InVS2Se2 in P-6m2 | optB88-vdW | net magnetization: 0.09 μB/atom